First-principles data

Within RPBE at r2SCAN's lattice, interstitial H next to interstitial O in monoclinic HfO2 in P21/c (charge -1, C1 symmetry, local vibrational mode: the highest of 3, mainly a stretch of O-H) is found to have a harmonic frequency of 3542 cm^-1. Within PBEsol at r2SCAN's lattice, Ge on Si's site next to interstitial H in beta-Si3N4 in P63/m (charge +1, C1 symmetry, local vibrational mode: the 2nd highest of 4, a bend or wag of H across its bond to N) is found to have a harmonic frequency of 1355 cm^-1. Carbon substituting for silicon next to interstitial potassium (C<sub>Si</sub>–K<sub>i</sub>) in α-quartz silicon(IV) oxide (charge 0, C1 symmetry, local vibrational mode: the 2nd highest of 3, in a phonon gap) was studied in HSE06 at r2SCAN's lattice (remark: its lab check passed, but had no case like this), where its harmonic frequency equals 1075 cm^-1. Aluminum substituting for silicon next to boron substituting for silicon (Al<sub>Si</sub>–B<sub>Si</sub>) in 4H-carborundum (4H polytype, charge 0, Cs symmetry, local vibrational mode: the highest of 3, mostly of atoms other than the defect's B, in a phonon gap) was studied in HSE06 at r2SCAN's lattice (remark: its lab check passed, but had no case like this; the structure may be metastable in r2SCAN), where its harmonic frequency equals 729 cm^-1. The band of the symmetric Si-Cl stretch of Cl bonded to Si (mixed with the Ge-Si stretch of Si bonded to three Cl and Ge; skeletal bend at Si bonded to three Cl and Ge; one mode per cell) at the reacting site after the step SiCl2(g) + Cl* → SiCl3* (at a surface Ge atom next to Ge) on Si(001)(2×1)-Cl (2.4 nm² cell) was studied in PBEsol (remark: the product may have lower forms), where its harmonic vibrational frequency equals 498 cm^-1. Within r2SCAN, hafnium substituting for aluminum next to nitrogen substituting for oxygen (Hf<sub>Al</sub>–N<sub>O</sub>) in corundum (aluminum(III) oxide) (charge 0, C1 symmetry, local vibrational mode: the only one) (remark: its lab check passed, but had no case like this; the structure may be metastable in r2SCAN; may lie within the host's longitudinal optical band) is found to have a harmonic frequency of 926 cm^-1 and a localised-mode wavenumber in the harmonic approximation for ¹⁵N rather than ¹⁴N on the defect's N site of 907 cm^-1. Within ωB97X-D3(BJ), gaseous Ru(NH2)⁻ (triplet, anion of: amidoruthenium) (remark: a ground state's spin is unsure) is found to have a harmonic wave number ν̃ of vibration 1 of 6 in order of increasing energy of 377 cm^-1, a harmonic wave number ν̃ of vibration 2 of 6 in order of increasing energy of 519 cm^-1, a harmonic wave number ν̃ of vibration 3 of 6 in order of increasing energy of 669 cm^-1, a harmonic wave number ν̃ of vibration 4 of 6 in order of increasing energy of 1543 cm^-1, a harmonic wave number ν̃ of vibration 5 of 6 in order of increasing energy of 3473 cm^-1 and a harmonic wave number ν̃ of vibration 6 of 6 in order of increasing energy of 3560 cm^-1. Within r2SCAN+rVV10, the band of the bend of GeH bonded to two Ge (the lower in wavenumber of 2 such; one mode per cell) at the reacting site after the step GeH3* → GeH* + H2(g) (at two bonded surface atoms (Ge-GeH3 and Ge-H)) on otherwise H-terminated Ge(110) (1.4 nm² cell) (remark: the product may have lower forms) is found to have a harmonic vibrational frequency of 430 cm^-1 and a harmonic wavenumber with deuterium substituted for hydrogen of 307 cm^-1. A vacancy of O next to interstitial H in HfZrO4 in Pc (polar orthorhombic phase, Hf and Zr in alternate (001) planes, charge -1, at a 4-fold site of O, C1 symmetry, local vibrational mode: the 2nd highest of 2) was studied in RPBE at r2SCAN's lattice, where its harmonic frequency equals 1123 cm^-1. The band of the wag of PH2 bonded to P (one mode per cell) at the reacting site after the step PH3(g) + H* → PH2* + H2(g) (at a surface P atom; with one H on each dimer) on H-covered In0.5Ga0.5P(001)-2×2 (1.3 nm² cell) was studied in r2SCAN+rVV10 (remark: the product may have lower forms), where its harmonic vibrational frequency equals 716 cm^-1 and its harmonic wavenumber with deuterium substituted for hydrogen equals 534 cm^-1. Within ωB97X-D3(BJ), gaseous VOCl⁺ (doublet, cation of: chlorooxovanadium) is found to have a harmonic wave number ν̃ of vibration 1 of 3 in order of increasing energy of 216 cm^-1, a harmonic wave number ν̃ of vibration 2 of 3 in order of increasing energy of 536 cm^-1 and a harmonic wave number ν̃ of vibration 3 of 3 in order of increasing energy of 1222 cm^-1. Within ωB97X-D3(BJ), gaseous InFI⁻ (singlet, anion of: fluoroiodoindium) is found to have a harmonic wave number ν̃ of vibration 1 of 3 in order of increasing energy of 92 cm^-1, a harmonic wave number ν̃ of vibration 2 of 3 in order of increasing energy of 143 cm^-1 and a harmonic wave number ν̃ of vibration 3 of 3 in order of increasing energy of 440 cm^-1. Hafnium substituting for gallium next to interstitial hydrogen (Hf<sub>Ga</sub>–H<sub>i</sub>) in beta-gallium sesquioxide (charge 0, at a 6-fold site of Ga, Cs symmetry, local vibrational mode: the highest of 3) was studied in r2SCAN, where its harmonic frequency equals 1538 cm^-1, its harmonic mode frequency ω (80-site supercell, Brillouin zone sampled at one point) equals 1546 cm^-1 and its harmonic frequency with the defect's H replaced by D equals 1117 cm^-1. The band of the in-plane vibration of H bonded to three Ru (the lower in wavenumber of 2 such; one mode per cell) at the reacting site after the step NH3 → NH2* + H* (NH3 dissociates at a bond to H) on bare ruthenium (0001) substrate (1.0 nm² cell) was studied in rev-vdW-DF2 (remark: such values missed their lab check in r2SCAN+rVV10; the product may have lower forms), where its harmonic vibrational frequency equals 769 cm^-1. Within PBEsol at r2SCAN's lattice, interstitial nitrogen (N<sub>i</sub>) in B4 zinc monoxide (charge +1, Cs symmetry, local vibrational mode: the highest of 2, mainly a stretch of O-N) (remark: its lab check passed, but had no case like this) is found to have a harmonic frequency of 1391 cm^-1.